Simulation summary

## clean (0001) facet of Ru, reaction [C8H17S]* + Ru(tmm)(CO)3 → [C8H17S]Ru(tmm)(CO)2* + CO (Ru(tmm)(CO)3 = tricarbonyl(trimethylenemethane)ruthenium) at a full inhibitor layer of 1-octanethiol (bound by OctSH → C8H17S* + ½ H2; 5.7 per nm²), 1.57 nm² cell, gas at 10 Pa
transition-state theory on optB88-vdW//r2SCAN+rVV10 results
remark: not checked against measurements; from a constrained structure, not a true saddle; with estimated vibrations
Arrhenius activation energy E_a with the adsorbed state as initial state, T = 250 °C: 3.85 eV
log10(k/s⁻¹) from the adsorbed state at 250 °C: -24.6
base-10 logarithm of the reactive sticking coefficient, 250 °C: -39.2

## clean TiN(100) surface, reaction MoCl5 → MoCl4* + Cl* at a full inhibitor layer of octylphosphonic acid (bound by OctPO3H2 → PC8H18O3* + ½ H2; 5.0 per nm²), 1.78 nm² cell, gas at 10 Pa
transition-state theory on r2SCAN+rVV10 results
remark: not checked against measurements; an unconfirmed saddle; the adsorbed precursor is ionized, so this holds only at about one per cell; with estimated vibrations
Arrhenius activation energy E_a with the adsorbed state as initial state, T = 400 °C: 0.83 eV
log10 of the frequency factor for reaction of the adsorbed molecule in s⁻¹ at 400 °C: 10.8
log10(k/s⁻¹) from the adsorbed state at 400 °C: 4.6
log10(r_fwd / s⁻¹) per site at 400 °C, reverse reaction neglected: 0.1